Simulation summary

We ran HSE06 on r2SCAN+rVV10 geometries on a free-standing (001) film of 3 cation layers cut from polar orthorhombic (Pca21) HfO2 (polar axis c, with 1 × (OH⁻ added on the positive face and H⁺ added on the negative face) per 26 Å² cell) (remark: this method missed its lab check; sensitive to the arrangement of H; the k-mesh can miss a band edge) and found that its E_vac − E_VBM(bulk) at the positive polar surface is 7.71 eV and its bulk-referenced ionization potential of the negatively polarized surface is 7.97 eV.
We ran DFT-HSE06 on bismuth incorporated on the arsenic sublattice in zinc blende AlAs (F-43m) and found that its minimum Bi–Al interatomic distance in charge state +1 is 2.64 Å, its off-center displacement of Bi (charge state +1) is 0.07 Å, its minimum Bi–Al interatomic distance in charge state 0 is 2.62 Å and its off-center displacement of Bi (charge state 0) is 0.00 Å.
We ran transition-state theory on PBE0-D3(BJ) on the gas-phase reaction SiCl4 + NH3 → SiCl3(NH2) + HCl (remark: not checked against measurements; the barrier from the reactants' complex may be much higher) and found that its log10 of the rate per molecule in s⁻¹ at a co-reactant partial pressure of 100 Pa and 200 °C is -4.3, its log10 of the rate per molecule in s⁻¹ at a co-reactant partial pressure of 100 Pa and 300 °C is -3.1 and its log10 of the rate per molecule in s⁻¹ at a co-reactant partial pressure of 100 Pa and 400 °C is -2.2.
When an indium–oxygen divacancy in indium gallium zinc oxide InGaZnO4 (P2/m) (Ga and Zn ordered in rows, charge 0, spin 1/2, on the In site with 6 O at a mean 2.19 Å and the O site with 3 In and 1 Zn at a mean 2.12 Å, about Cs symmetry, nucleus: In with 6 O at 2.09 to 2.26 Å, 2.22 Å from the atom with the most spin, mean of 2 alike) is calculated with DFT-HSE06 (remark: the isotropic part lacks core polarization), the isotropic hyperfine coupling constant a_iso for ¹¹⁵In is -79.5 MHz and the ¹¹⁵In dipolar hyperfine coupling T (A∥ = A_iso + 2T) is -2.16 MHz.
We ran detailed balance with unit sticking on rev-vdW-DF2 on NH3 on the (110) surface of tungsten (remark: this method missed its lab check on binding energies) and found that its desorption rate constant at 200 °C, log10(k/s⁻¹) is 3.5, its desorption rate constant at 300 °C, log10(k/s⁻¹) is 5.5 and its desorption rate constant at 400 °C, log10(k/s⁻¹) is 6.9.
We ran optB88-vdW//rev-vdW-DF2 on the reaction Nb(CH3)3Cl2(g) + 3 SiH3CH3(g) → NbSi2(s) + SiCl2(g) + 3/2 H2(g) + 6 CH4(g) (remark: this method missed its lab check, putting depositions too far uphill) and found that its E_elec(products) − E_elec(reactants) is -3.60 eV, its ΔG at 200 °C with each gas at 1 bar is -5.51 eV, its ΔG at 300 °C with each gas at 1 bar is -5.95 eV and its ΔG at 400 °C with each gas at 1 bar is -6.38 eV.
When aqueous-phase [Sb(HO2)(OH)5]− (octahedral, singlet, ligand bound by 1 O, protonated at O; ligand, in any protonation state: peroxide) is calculated with B3LYP-D4/C-PCM with no outer waters, the Sb–O bond distance to the ligand is 2.082 Å, the shortest Sb–O(hydroxo) bond distance is 2.005 Å and the longest Sb–OH bond is 2.030 Å.
When an inhibitor layer of butanethiol (bound by BuSH → C4H9S* + ½ H2) on clean Cu(110) surface (1.08 nm² surface unit cell) is calculated with RPBE//r2SCAN+rVV10 (remark: r2SCAN+rVV10 missed its lab check on layers' densities and losses), the reaction energy per newly adsorbed molecule as the surface density rises from 5.6 to 6.5 molecules/nm² is 2.38 eV.
When gaseous Hf(CH2tBu)Cl3 (name: trichloro(neopentyl)hafnium) is calculated with binary-encounter-Bethe (BEB) theory on Hartree-Fock orbitals with an ωB97M-V threshold (remark: not checked against measurements; Hartree-Fock's electronic state may differ from DFT's), the 10 eV total electron ionisation (EI) cross-section is 0.0368 Å², the 12 eV total electron ionisation (EI) cross-section is 0.314 Å², the 15 eV total electron ionisation (EI) cross-section is 2.26 Å², the 20 eV total electron ionisation (EI) cross-section is 8.28 Å², the 30 eV total electron ionisation (EI) cross-section is 16.7 Å² and the 50 eV total electron ionisation (EI) cross-section is 23.7 Å².
When the gas-phase ligand exchange Pt(MeCp)(CH3)3 + Si2H6 → PtH(MeCp)(CH3)2 + CH3SiH2SiH3 is calculated with ωB97X-D3(BJ), the entropy of the singlet transition state relative to the separated reactants at 298 K and 1 bar is -187.4 J/(mol K) and the ΔZPVE from the separated reactants to the singlet TS is 5.3 kJ mol⁻¹.
When the reaction La* + 3 F* + 2 SiH4(g) → La vacancy + LaH2F(g) + 2 SiH3F(g) at a top La atom (originally bonded to 9 F) on (0001) surface of LaF3 (surface unit cell of 1.33 nm²) is calculated with RPBE//r2SCAN+rVV10 (remark: r2SCAN+rVV10 missed its lab check on which materials etch), the overall reaction energy per removed atom is 5.96 eV.
When the gas-phase ion-pair formation e⁻ + WCp2H → WCpH⁺ + Cp⁻ + e⁻ is calculated with r2SCAN-D4//ωB97X-D3(BJ) (remark: not checked against measurements), the thermochemical threshold at 0 K is 9.83 eV.